compound & case & functional & remark & electronic reaction energy [eV] & reaction free energy with each gas at 1 bar (200 °C) [eV] & reaction free energy with each gas at 1 bar (300 °C) [eV] & reaction free energy with each gas at 1 bar (400 °C) [eV] \\
\hline
reaction Rh(hfac)(CO)2(g) + 7/2 O3(g) → Rh(s) + 5/2 CF2O(g) + 1/2 CO2(g) + 4 CO(g) + 7/2 O2(g) + HF(g) & hfac: hexafluoroacetylacetonate & RPBE//rev-vdW-DF2 & this method missed its lab check, putting depositions too far uphill & -9.61 & -15.15 & -16.23 & -17.30 \\
reaction Ru(cymene)(chd)(g) + 2 CH3CH2OH(g) → Ru(s) + C6H6(g) + 2 CH3CHO(g) + 5 C2H4(g) & chd: 1,3-cyclohexadiene, cymene: p-cymene & RPBE//rev-vdW-DF2 & this method missed its lab check, putting depositions too far uphill & 2.33 & -2.27 & -3.11 & -3.95 \\